Computed values

formula & system & method & remark & energy of adsorption, negative when adsorption is favorable [eV] \\
\hline
InMe3 adsorbed on α-quartz SiO2(0001) with 9.7 geminal silanols per nm² & molecular adsorption, coverage 0.70 nm⁻² & r2SCAN+rVV10 & this method missed its lab check & -0.79 \\